First-principles data

hexagonal gallium telluride, Zn atom occupying a Ga lattice site, 1 in every 16 substituted
functional: PBE+D3(BJ)
lattice constant a: 4.091 Å
lattice constant c: 16.39 Å
mean distance from the doped site to its 4 nearest neighbours: 2.578 Å
change in volume per atom: -0.851 %